Computed values

formula	space group	system	functional	remark	CBM effective mass [m_e]
BiKO6Ti2	#225	at a pressure of 4 GPa	GLLB-SC	-	0.38
ordered Mg0.4Cd0.2Zn0.4O	#160	-	PW91	-	0.20
CaFCl	P63/mmc	-0.75% uniaxial strain along [1-100]	DFT (PBE)	-	0.56
AlGaSe3	#8	-	DFT (PBEsol)	-	0.17
SeTeW	-	two-dimensional crystal, both in-plane lattice constants changed by +2%	rev-vdW-DF2	-	0.34
HfO9Pb3Ti2	#65	at a pressure of 2 GPa	BLYP	doubtful	0.79
CaSe2Sn	#166	biaxially strained by +0.75% in the (11-20) plane	DFT (PBE)	-	0.20
hafnium germanate	#113	-	DFT (PBEsol)	-	0.41
AgAl3Li2O6	#12	biaxially strained by -2.4% in the (001) plane	PBE+D3(BJ)	-	0.47
ordered Ge0.5Si0.5O2	#65	at a pressure of 4 GPa	GLLB-SC	-	0.39
HfZrS4	P2/m	-	PBE+D3(BJ)	doubtful	0.55
α-magnesium hydride	#136	at a pressure of 8 GPa	PW91	-	0.53
CdZnTe2	P3m1	-	DFT (PBEsol)	-	0.07
tin selenide	-	two-dimensional crystal	DFT (PBEsol)	-	0.08
YScSi2O7	C2/m	C2 order with 67% unlike pairs	DFT (PBE)	-	2.22
ordered Mg0.375Zn0.25Cd0.375S	#6	-	DFT (PBE)	-	0.18
YAlO3	Imma	+2% biaxial strain in the (001) plane	DFT (PBE)	-	0.81
GaIn2O6Y	#146	lattice fixed to that of ScIn2GaO6	DFT (PBEsol)	-	0.27
lead fluoride	#92	-	DFT (PBEsol)	-	0.72
Al3Ga2N8Y3	#6	-	r2SCAN meta-GGA	-	0.27
tin monosulfide	-	two-dimensional crystal	WC	doubtful	0.15
CsI6PtRb	#216	under biaxial strain of -2.4% in the (111) plane, other dimensions fixed	AM05	doubtful: the gap is so narrow that the bands may be inverted	0.33
CsF3Tl	#225	-	DFT-LDA	-	0.59
AlGa3In2P6	#8	-	DFT (PBEsol)	-	0.15